DFT results

## SnGe₂Si₇ (R3m)
DFT-PBEsol results
bulk modulus B_0: 79 GPa

## CuAgHgSnSe₂Te₂ (C2)
LAK results
remark: doubtful: it includes the strain energy of another functional's geometry
energy of mixing ΔE_mix (reference states: Ag₂HgSnSe₂Te₂ and Cu₂HgSnSe₂Te₂, both in space group Fmm2): -2.298 meV per atom